Computed values

With r2SCAN+rVV10, we obtain for a Pt atom (bonded to 4 C, and to 3 Ru of the surface) of intact adsorbed Pt(MeCp)Me3 on (2×2)-O_hcp/Ru(0001) at θ_O = 0.25 (surface concentration Γ = 0.99 nm⁻²) (remark: partly dissociated, with a bond stretched by over 18%) a shortest bond length Pt-C of 2.12 Å, a longest bond length Pt-C of 2.22 Å, a shortest bond length Pt-Ru (to the surface) of 2.58 Å, a longest bond length Pt-Ru (to the surface) of 2.75 Å and a height above the adsorbate-free surface's top heavy atom of 1.1 Å.

Calculations on acac adsorbed on Rh(100) (acac: acetylacetonate) with rev-vdW-DF2 yield a shortest bond from adsorbate C to surface Rh of 2.17 Å, a shortest bond from adsorbate O to surface Rh of 2.01 Å, a longest C-C bond length within the adsorbate of 1.51 Å and a C-O bond length within the adsorbate of 1.32 Å.

Calculations on the dissociation of adsorbed AlH(N(CH₃)₃) into adsorbed AlH and adsorbed N(CH₃)₃ on Al-terminated NiAl(100) with harmonic transition-state theory on r2SCAN+rVV10//rev-vdW-DF2 (remark: the same calculation in rev-vdW-DF2 missed its lab check on barriers; only an estimate, as no saddle converged) yield a log10 of the forward rate constant in s⁻¹ (200 °C) of 2.6, a log10 of the forward rate constant in s⁻¹ (300 °C) of 4.5, a log10 of the forward rate constant in s⁻¹ (400 °C) of 5.9 and a log10 of the backward rate constant in s⁻¹ (300 °C, per site at unit coverages) of 5.0.

Calculations on tungsten at the coincidence-lattice interface of copper (111) with the titanium-terminated (111) face of TiN (0.66 nm² of interface per solute atom, surface cell ratio 4:3, relative rotation 30°, residual TiN strain -2.4% / -2.4%) with DFT (PBEsol) (remark: the same calculation in r2SCAN missed its lab check; an idealized interface, with no sites tried inside the TiN; the conductor would break within itself first) yield a Rice-Wang change in the work of separation per solute atom (negative if embrittling) (solute on the Cu fracture surface) of 0.87 eV.

With rev-vdW-DF2, we obtain for AlH2(iPr-amd) adsorbed on Al-terminated θ-CuAl2(001) (iPr-amd: N,N'-diisopropylacetamidinate) (remark: this method missed its lab check on binding energies) a harmonic free energy of adsorption at 10 Pa (200 °C) of -0.19 eV and a harmonic free energy of adsorption at 10 Pa (300 °C) of 0.17 eV.

Calculations on diamond(111), with one H on each top C atom, after adsorbing 4.6 H per nm² (A = 0.88 nm² per surface cell) with RPBE//r2SCAN+rVV10 (remark: a rebuilt layer, which a real surface needn't reach; r2SCAN+rVV10 missed its lab check on level shifts) yield a shift of the vacuum level from the unmodified surface (against the potential deep in the slab) of 0.02 eV.

Calculations on the transition state of the gas-phase abstraction Al(CH3CH(CH3)O)(CH3)2 + CF3 → Al(CH3C(CH3)O)(CH3)2 + CHF3 (on the doublet surface) with ωB97X-D3(BJ) yield a C-H distance (breaking bond) of 1.20 Å, a C-H Mayer bond order (breaking bond) of 0.70, a C-H distance (forming bond) of 1.64 Å and a C-H Mayer bond order (forming bond) of 0.29.

With hybrid DFT (HSE06), we obtain for a Pd atom occupying a La lattice site (Pd_La) in C-type La₂O₃ (8a site, CN = 6 (O), d_avg = 2.45 Å) (remark: this charge state isn't settled) a distance from the Pd atom to its nearest neighbour, O (charge +3) of 1.99 Å, a displacement of the Pd atom from the lattice site (charge +3) of 0.32 Å, a distance from the Pd atom to its nearest neighbour, O (charge +1) of 2.10 Å, a displacement of the Pd atom from the lattice site (charge +1) of 0.00 Å, a distance from the Pd atom to its nearest neighbour, O (charge 0) of 2.13 Å and a displacement of the Pd atom from the lattice site (charge 0) of 0.05 Å.